DFT results

amorphous HfO2 with a surface OH density of 6.7 nm⁻², gain peak (mostly the O-H stretch of weakly hydrogen-bonded OH bonded to two Hf) in the infrared difference spectrum (after less before, reacting groups only, field normal to the surface, 20 cm-1 line width) of the step O-H* + SiMe3(NMe2) → O-SiMe3* + HNMe2, 1.2 nm² surface cell; r2SCAN+rVV10 (remark: not checked against measurements; one small patch, and a learned potential made the glass; the product may have lower forms); integrated absorption intensity A gained per cell, as for one IR line of equal height 120 km/mol
α-cristobalite SiO2(101) with 4.9 single silanols per nm², gain peak (mostly the O-H stretch of hydrogen-bonded OH bonded to Si) in the infrared difference spectrum (after less before, reacting groups only, field normal to the surface, 20 cm-1 line width) of the step O-HfCl(OH)2* + H2O → O-Hf(OH)3* + HCl (earlier: HfCl4 binds at O-H and loses Cl as HCl, then H2O replaces the grafted group's Cl with OH, releasing HCl (twice)), 1.6 nm² cell; r2SCAN+rVV10 (remark: not checked against measurements; the product may have lower forms); integrated absorption intensity A gained per cell, as for one IR line of equal height 190 km/mol